According to rev-vdW-DF2, CH$_{3}$CHC(ads) on Ru(0001) has a Bader net charge Q$_{ads}$ of -0.50 e, a work function change upon adsorption at one adsorbate per 1.02 nm² of -0.41 eV and a wavenumber of the stiffest harmonic adsorbate mode of 3001 1/cm.